N_O-H complex near the a-Al2O3/a-InGaZnO4 interface, 0.2 Å into the amorphous InGaZnO4 from interface 1 by r2SCAN (remark: one site in one model; includes a wider rearrangement of the stack; its depth differs with its charge; the passivant doesn't stay bonded at the defect; an unsure charge correction; not checked against measurements) → binding energy (positive if bound) relative to interstitial H 4.7 Å into the amorphous InGaZnO4 (Fermi level at the VBM of amorphous InGaZnO4) -0.73 eV, binding energy (positive if bound) relative to interstitial H 4.7 Å into the amorphous InGaZnO4 (Fermi level at mid-gap of amorphous InGaZnO4) -0.73 eV